{"formula": "strontianite (SrCO3)", "case": "(101) slab, outermost layer 2 O, subsurface SrC", "xc": "r²SCAN", "surface formation energy [J/m2]": 0.53}
{"formula": "ZrFe4Si2", "sg": "Pnnm", "case": "(100) surface, ending in half a plane of Zr over Fe", "xc": "r²SCAN", "surface formation energy [J/m2]": 2.30}